Simulation summary

manganese cobalt germanide (MnCo₂Ge) (Fm3̄m), +1.6% biaxial strain in the (001) plane
functional: r2SCAN meta-GGA
magnetic moment: 1.26 μB/atom
lab value: unstrained MnCo2Ge (Fm-3m): saturation moment per atom = 1.27 μB (low temperature compared to Tc, SQUID magnetometry)

MoRuCo4 (F-43m)
functional: DFT (PBEsol)
remark: doubtful
magnetic moment: 0.92 μB/atom

C₂CrN₃Ti₄ (I4mm)
functional: r2SCAN meta-GGA
remark: not the ground state
magnetic moment: 0.22 μB/atom

magnesium chromium fluoride (MgCrF₆) (R3̄)
functional: r2SCAN meta-GGA
magnetic moment: 0.25 μB/atom